DFT results

crystal; case; functional; remark; electric quadrupole coupling constant C_Q of the O-17 nucleus [MHz]; quadrupolar asymmetry
a-InGaZnO4 at a low density of 5.24 g/cm³; "O atom (bonded to 1 In and 2 Zn; 3.09 Å from the defect) at an O vacancy holding one H (charge -1; as H on metal; the missing O was bonded to 2 Ga and 1 Zn; nearest metals Ga at 1.8 Å, Zn at 2.0 Å, Ga at 2.8 Å, Zn at 3.1 Å and Zn at 3.6 Å)"; r2SCAN meta-GGA; "such values missed their lab check; a learned potential made the glass; it may ionize in a larger cell; metals trap two of the electrons, and in HSE06 such forms are almost never as stable as charge +1"; 3.95; 0.86